Calculated properties

r²SCAN+rVV10 predicts that HISSr(10-11) in P6<sub>3</sub>mc has a surface energy of 0.4 J m⁻².
DFT-r2SCAN gives Ca<sub>2</sub>N<sub>2</sub>Pt(103) in Immm a surface energy of 1.0 J m⁻².
DFT-r2SCAN predicts that Al<sub>5</sub>ScTi<sub>2</sub>(001) in I4/mmm has a surface energy of 1.6 J m⁻².
r²SCAN+rVV10 predicts that the (001) facet of monoclinic BaSrCaWO6 in Cm, No. 8 has a surface energy of 1.3 J m⁻².
DFT-r2SCAN gives BiGaO<sub>6</sub>Te(0001) in P-31c a surface energy of 0.8 J m⁻².
DFT-r2SCAN gives O<sub>6</sub>SrW<sub>2</sub>(11-1) in C2/m a surface energy of 0.6 J m⁻².
DFT-r2SCAN gives the (21-31) surface of DyZn5 in P6/mmm a surface energy of 1.3 J m⁻².
DFT-r2SCAN gives the (22-1) surface of Hg2WO4 in C2/c a surface energy of 0.3 J m⁻².